DFT results

2H-SiC (space group P63mc, no. 186), hexagonal wurtzite as starting point / HSE06 hybrid DFT / theoretical minimum direct band gap 5.048 eV; vs lab value: SiC (3C, F-43m): smallest direct gap 6.0 eV (298 K)